DFT results

- In2SnBr2I2 in C2/m: PET-OMat-S (machine-learned potential) average volume per atom 40 Å^3/atom
- Ca2PdPtAu2Al4 in Amm2: HSE N(E) within ~0.4 eV of EF 0.407 states/eV per atom, VRH shear modulus G 19.70 GPa, aggregate Young's modulus Y (VRH) 54.87 GPa, highest Γ-point phonon frequency of the simulation cell 353.1 1/cm, VRH Poisson's ratio 0.393, polycrystalline longitudinal sound velocity 3.875 km s⁻¹
- EuAuAs (11-20) in P63/mmc, 4.4 Å thin film: HISS (remark: doubtful: it includes the strain energy of another functional's geometry) E_surf 0.9 J m-2
- ZrCu4Al8 in Immm: HISS N(E) within ~0.4 eV of EF 0.260 states/eV per atom
- LuHCl, neutral H vacancy in a sheet, 24-atom cell: vdW-DF2 (remark: doubtful) WF 4.1 eV
- ScZnGaO4 in R3m, point defect N_O (next to 3 Sc and 1 Zn), 1 of 16 replaced: B3LYP theoretical widest band gap in the vicinity of the Fermi level 2.600 eV, theoretical energy of the lowest unoccupied state relative to the highest occupied state 0.000 eV, net spin magnetic moment per cell 1 μ_B, largest local spin magnetic moment μ_spin 0.559 μ_B
- Ti5Sb3 (101) in I4/mcm, 7.2 Å thin film: MS-B86bl WF 3.8 eV
- TaCo2Cu in P4/mmm, point defect Ta_Co[0], 32-atom supercell: HSE N(E) within ~0.4 eV of EF 0.262 states/eV per atom
- Ag2In2Sn in P4/mbm: r²SCAN theoretical energy band gap 0.0 eV
- ZrPd6In in P4/mmm: r²SCAN (remark: doubtful: the average over energy may be far from the value at the Fermi level itself, and can even change the other way) N(E) within ~0.4 eV of EF 0.388 states/eV per atom
- Sn3Ge6Si in Cm: r²SCAN N(E) within ~0.4 eV of EF 0.032 states/eV per atom
- NiC2N2S2 in C2/m, point defect C_i[0], 42-atom supercell: r²SCAN net spin magnetic moment per cell 10 μ_B, largest local spin magnetic moment μ_spin 1.490 μ_B
- AlPO4 in Cmcm, point defect Ge_P, 1 of 8 replaced: r²SCAN energy of substitution 5.1 eV
- HfNb2Ge in Cmcm, (001) surface, 4.1 Å film: GGA-PBEsol WF 4.3 eV
- PtSeTe in C2/m, neutral Se vacancy (site 1 of 2), 36-atom cell: r2SCAN+D3(BJ) N(E) within ~0.4 eV of EF 0.262 states/eV per atom
- PdNi4 (001) in C2/m, 15.9 Å thin film: GGA-PBEsol WF 4.7 eV
- Nb2VWC3 in R3m: GGA-PBEsol (remark: without LO-TO splitting) highest Γ-point phonon frequency 694 1/cm
- CsLi2Br3 in P-4m2, point defect Se_Br (4-fold site), 1 of 24 replaced: r2SCAN+rVV10 theoretical widest band gap in the vicinity of the Fermi level 3.724 eV, theoretical energy of the lowest unoccupied state relative to the highest occupied state 0.932 eV
- HPbOI in C2/m, atomically thin sheet, 2L: BEEF-vdW theoretical energy band gap 2.3 eV
- Sc3Si5 in P1, point defect V_Sc[0] (8-fold site), supercell size: 32 atoms, chemical potential limit: Si-rich: HSE (remark: doubtful: it includes the strain energy of another functional's geometry) energy of formation 2.1 eV
- CdHg2S3 (100) in Imm2, 12.4 Å thin film: GGA-PBEsol valence band maximum below the vacuum level 5.7 eV
- BaPd4B in Pnma, point defect Pd_i[0], 24-atom simulation cell, with respect to the elemental phases: r2SCAN+rVV10 energy of formation 2.5 eV
- HfSnS2 in R-3m: GGA-PBEsol enthalpy of formation -1.2 eV atom⁻¹
- Ag2HgGeSeTe3 (010) in Cm, 4.4 Å thin film: HSE theoretical Eg (direct) 2.310 eV
- Na2CdSnCl6 in R3, point defect Cl_i[0], 40-atom supercell: HSE theoretical widest band gap in the vicinity of the Fermi level 3.263 eV, theoretical energy of the lowest unoccupied state relative to the highest occupied state 0.000 eV
- Sc3GaO in P63/mmc, point defect Sn_Ga, 1 of 6 replaced: OFR2 (remark: doubtful: it includes the strain energy of another functional's geometry) energy of substitution -0.3 eV
- Ti2CSi in P63/mmc, Bi substituting for Si, 1 in 8: GGA-PBEsol energy of substitution 1.4 eV
- Co3Cu4 (100) in I4mm, 6.2 Å thin film: r²SCAN theoretical energy band gap 0.0 eV
- Ba2TiRuO6 in Fm-3m: vdW-DF3-opt1 N(E) within ~0.4 eV of EF 0.540 states/eV per atom
- Ba4Rh2AuZn in P-6m2, point defect V_Au[0], 32-atom simulation cell, with respect to the elemental phases: HSE (remark: doubtful: it includes the strain energy of another functional's geometry) energy of formation 1.1 eV
- ordered Mg0.25Hg0.75Te (11-20) in R3m, 4.6 Å thin film: HSE theoretical Eg (direct) 2.273 eV
- Ca5Ge3O11 in P-1, Bi substituting for Ge (site 3 of 3), 1 in 6: r2SCAN+D3(BJ) net spin magnetic moment per cell 1 μ_B, largest local spin magnetic moment μ_spin 0.331 μ_B